DFT results

a-SiO₂ slab with 4.1 surface OH per nm², WCl5 adsorbed on a full inhibitor layer of acetic acid (bound by AcOH + OH* → C2H3O2* + H2O; 3.4 per nm²), less one molecule per cell,, lateral cell area: 1.45 nm² | HSE06-D3(BJ)//r2SCAN+rVV10 (remark: not checked against measurements; one patch of a glass that a learned potential made; the slab has a lower form) | energy of molecular adsorption, with negative values meaning bound -1.27 eV
bare W(110), dichlorobis(cyclopentadienyl)hafnium adsorbed on a full inhibitor layer of acetic acid (bound by AcOH → C2H3O2* + ½ H2; 7.4 per nm²), less one molecule per cell,, 1.48 nm² cell | rev-vdW-DF2//r2SCAN+rVV10 (remark: not checked against measurements; its electronic state is in doubt) | energy of molecular adsorption, with negative values meaning bound -0.38 eV
bare Mo(110), MoOCl4 adsorbed on a full inhibitor layer of (dimethylamino)trimethylsilane (bound by SiMe3(NMe2) → SiC5H14N* + ½ H2; 2.0 per nm²), 1.54 nm² cell | r2SCAN+rVV10 (remark: not checked against measurements; the inhibitors move aside, over an unknown barrier) | energy of molecular adsorption, with negative values meaning bound -3.45 eV
amorphous Si₃N₄ with 4.3 NH₂ and 4.3 NH per 100 Å² of surface, tetrakis(dimethylamido)hafnium adsorbed on a full inhibitor layer of butylamine (bound by BuNH2 → C4H11N*; 1.7 per nm²), lateral cell area: 1.16 nm² | HSE06-D3(BJ)//r2SCAN+rVV10 (remark: not checked against measurements; one patch of a glass that a learned potential made; the reference layer relaxed to a lower form; the slab has a lower form) | energy of molecular adsorption, with negative values meaning bound -1.21 eV
amorphous Al2O3 with 7.2 OH per nm², MoF6 adsorbed on a full inhibitor layer of ethanol (bound by EtOH + OH* → C2H5O* + H2O; 5.4 per nm²), 1.11 nm² cell | optB88-vdW//r2SCAN+rVV10 (remark: not checked against measurements; one patch of a glass that a learned potential made; the adsorbed precursor has a lower state, perhaps behind a barrier; the slab has a lower form) | energy of molecular adsorption, with negative values meaning bound -0.62 eV
Cu(111) (clean surface), bis(ethylcyclopentadienyl)ruthenium adsorbed on a full inhibitor layer of methanesulfonic acid (bound by MeSO3H → CH3SO3* + ½ H2; 5.4 per nm²), less one molecule per cell,, lateral cell area: 1.48 nm² | r2SCAN+rVV10 (remark: not checked against measurements; the reference layer relaxed to a lower form) | energy of molecular adsorption, with negative values meaning bound -0.84 eV
amorphous HfO2 with 6.7 OH per nm², H2O adsorbed on a full inhibitor layer of aniline (bound by aniline + OH* → C6H6N* + H2O; 4.2 per nm²), 1.19 nm² cell | r2SCAN+rVV10 (remark: this method missed its lab check on layers' densities and losses; one patch of a glass that a learned potential made) | energy of molecular adsorption, with negative values meaning bound -1.05 eV
bare TiN(100), MoF6 adsorbed on a full inhibitor layer of butanal (bound by butanal → C4H7O* + ½ H2; 5.6 per nm²), less one molecule per cell,, 1.78 nm² cell | optB88-vdW//r2SCAN+rVV10 (remark: not checked against measurements) | energy of molecular adsorption, with negative values meaning bound -3.26 eV
Ru(0001) (clean surface), tricarbonyl(trimethylenemethane)ruthenium adsorbed on a full inhibitor layer of acetic acid (bound by AcOH → C2H3O2* + ½ H2; 7.6 per nm²), less one molecule per cell,, lateral cell area: 1.57 nm² | rev-vdW-DF2//r2SCAN+rVV10 (remark: not checked against measurements; the inhibitors move aside, over an unknown barrier) | energy of molecular adsorption, with negative values meaning bound -0.32 eV
Cu native-oxide surrogate, Cu₂O(100) with 5.6 bridging OH per square nanometer, ethanol adsorbed, lateral cell area: 1.43 nm² | r2SCAN+rVV10 (remark: not checked against measurements) | energy of molecular adsorption, with negative values meaning bound -0.78 eV
H-passivated Ge(100)-2×1 with each dimer atom bonded to one H, (dimethylamino)trimethylsilane adsorbed, lateral cell area: 1.28 nm² | r2SCAN+rVV10 (remark: not checked against measurements) | energy of molecular adsorption, with negative values meaning bound -0.46 eV
a-Ta₂O₅ slab with 4.7 surface OH per nm², bis(ethylcyclopentadienyl)ruthenium adsorbed on a full inhibitor layer of acetylacetone (enol) (bound by Hacac + OH* → C5H7O2* + H2O; 3.1 per nm²), less one molecule per cell,, lateral cell area: 1.27 nm² | rev-vdW-DF2//r2SCAN+rVV10 (remark: not checked against measurements; one patch of a glass that a learned potential made; the slab has a lower form) | energy of molecular adsorption, with negative values meaning bound -0.97 eV